Task: estimate the DFT (r2SCAN) result for a Ga atom (bonded to 5 O; 3.78 Å from the defect) at interstitial H (charge -1; as H on metal; nearest metals Zn at 1.7 Å, Zn at 2.0 Å, In at 2.4 Å, In at 2.8 Å and Ga at 3.6 Å) in amorphous phase of In-Ga-Zn-O with 2:3:1 cation stoichiometry (remark: such values missed their lab check; a learned potential made the glass; usually not the lowest form at this charge; includes a lasting rearrangement of the glass).
Answer: quadrupole coupling C_Q of ⁷¹Ga -12.4 MHz and field-gradient asymmetry η 0.34